DFT results

compound, symmetry, system, functional, remark, result
ZrCuSiAs-type ZnLaAsO, -, -, DFT-r2SCAN, -, median optical excitation energy 4.316 eV
Ag2RhRuW4, "P4/mmm, No. 123", superlattice with 1/1 periodicity, DFT-r2SCAN, -, atomic volume 15.4 Å³/atom
Sc2Co3Ir3B4, P6/mmm, 1 + 1 superlattice, DFT-r2SCAN, doubtful, heat of formation -0.53 eV per atom
GaScGeTe, "P21/m, No. 11", superlattice with 2/2 periodicity, WC, -, electronic DOS in a window of about ±0.4 eV centered on the Fermi energy 0.345 states/eV per atom
Ni2WCrBa2As4, "C222, No. 21", superlattice with 2/2 periodicity, DFT-PBEsol, -, magnetic moment per atom 0.24 μ_B/atom
AlCuCoRu, "P4mm, No. 99", -, vdW-DF-cx, doubtful: it includes the strain energy of another functional's geometry, heat of formation -0.06 eV per atom
ScLiS2, "P3m1, No. 156", -, HSE06+BSE, -, median optical excitation energy 5.404 eV
ordered Si0.5Ge0.5S2, "I-4, No. 82", superlattice with 1/1 periodicity, WC, -, Debye temperature from elastic wave velocities 280.5 K
ZnSiSbAs, I212121, 1 + 1 superlattice, DFT-HSE06, -, hole effective mass mh* harmonically averaged over directions 0.156 m_e
ordered MgGe0.5Si0.5N2, "I-4, No. 82", -, optPBE-vdW, -, atomic volume 11.4 Å³/atom
BaHOCl, "P63mc, No. 186", -, r2SCAN50, -, calculated energy band gap 9.26 eV
ordered Mg0.5Cd0.5Y3Al2, "P4/mmm, No. 123", superlattice with 1/1 periodicity, HISS, -, calculated energy band gap 0.00 eV
ordered Mo0.5W0.5Pt2, "Pmmm, No. 47", superlattice with 1/1 periodicity, WC, doubtful: it includes the strain energy of another functional's geometry, heat of formation -0.38 eV per atom
Ga2CdZnO5, "R3m, No. 160", superlattice with 2/2 periodicity, MACE-MPA-0 (machine-learned potential), -, heat of formation -1.64 eV per atom
CuTiAu4, "C2/m, No. 12", superlattice with 2/2 periodicity, DFT-r2SCAN, doubtful: it includes the strain energy of another functional's geometry, heat of formation -0.20 eV per atom
Ti2ON, "P4/mmm, No. 123", -, DFT (LDA), doubtful: it includes the strain energy of another functional's geometry, heat of formation -2.49 eV per atom